DFT results

Sb2STe2, neutral S vacancy defect (3-fold site) in a sheet, 40-atom cell / GGA-PBEsol (remark: doubtful) / electron affinity: 4.5 eV
trigonal Mn9Si2Ge (No. 164) / GGA-PBEsol / net moment: 1.2 μB/atom
Zr3RhCu2Al3 (P-62m) / MS-PBEl / density of states within about 0.4 eV of the Fermi level: 0.737 states/eV per atom
rhombohedral Rh3Bi2S2 (No. 166), neutral Rh vacancy defect, 28-atom cell / r²SCAN / mean outward shift of the defect site's first shell of neighbours: -0.220 Å / largest shift of a host atom: 0.304 Å
monoclinic HfTeSe4 (No. 10), freestanding sheet, 3 layers / vdW-DF2 (remark: doubtful) / hole mass (harmonic mean over directions): 0.264 m_e
rhombohedral CsLi2BiBr6(11-20) surface (No. 148), 10.4 Å film / r2SCAN+rVV10 / surface energy: 0.2 J/m2
monoclinic Sn5O6 (No. 14) / r2SCAN+rVV10 / calculated widest gap near the Fermi level: 1.741 eV / calculated gap between filled and empty levels: 1.741 eV
cubic BaSrPdAg (No. 216), Cd-on-Ag substitution, 1 in 8 / r²SCAN / substitution energy: 0.1 eV
tetragonal MgTiPd (No. 129), neutral Mg vacancy defect, 54-atom cell, from the pure elements / SevenNet-l3i5 (machine-learned potential) (remark: doubtful: it relaxed to a cell whose proportions differ from the given one's by over 8%) / defect formation energy: 1.0 eV
ScTaRuIr (F-43m), neutral Ru-on-Sc antisite, 32-atom cell, from the pure elements / optB88-vdW (remark: doubtful: it includes the strain energy of another functional's geometry) / defect formation energy: 1.5 eV
tetragonal Hf4NiAl (No. 97), neutral Al-on-Ni antisite, 24-atom cell, from the pure elements / GGA-PBEsol / defect formation energy: 0.3 eV
PdSnS4 (C2/m), P substituting for S (next to 1 Pd and 2 Sn), 1 in 36 / rVV10 (remark: doubtful: the moment doesn't fit the electron count, so bands are partly filled on this k-mesh) / net spin moment of the cell: 0.748 μB / largest spin moment on one atom: 0.165 μB
cubic Ca3GaN (No. 221), O-on-N substitution, 1 in 7 / r²SCAN / substitution energy: -4.2 eV
tetragonal SrAc2S2H4 (No. 139) / OFR2 / mean electron mass: 0.84 m_e
monoclinic K5H3F2(100) surface (No. 12), 11.1 Å film / HSE / calculated smallest direct gap: 2.875 eV
orthorhombic Cs2CaCl2IBr (No. 63) / PET-OMAD-S (machine-learned potential) / volume: 38 Å³/atom
SrMg2InSn (I4mm) / PET-MAD-S 1.6 (machine-learned potential) (remark: without LO-TO splitting) / top optical phonon: 232 cm-1
orthorhombic Hg2SeTe(100) surface (No. 31), 13.4 Å film / HSE12s / electron affinity: 4.5 eV
monoclinic In3Ga5Se4S4 (No. 6) / r2SCAN+D3(BJ) / energy of formation: -0.7 eV/atom
rhombohedral GaGeSb (No. 166) / HSE / calculated band gap: 0.0 eV
tetragonal GaAl4N2P3(100) surface (No. 119), 7.2 Å film / HSE / calculated band gap: 1.3 eV
tetragonal MnCo2Al3(110) surface (No. 123), 6.0 Å film / r²SCAN (remark: doubtful) / work function: 4.8 eV
monoclinic Sr4Ni2AgAuAl8 (No. 8) / vdW-DF2 (remark: doubtful: it includes the strain energy of another functional's geometry) / energy of formation: -0.5 eV/atom
hexagonal Mo2Ir3Co3 (No. 187), Re-on-Mo substitution (site 1 of 2), 1 in 6 / r2SCAN+rVV10 / density of states within about 0.4 eV of the Fermi level: 0.599 states/eV per atom / spin polarisation near the Fermi level: -3.05 % / net spin moment of the cell: 11.31 μB / largest spin moment on one atom: 1.492 μB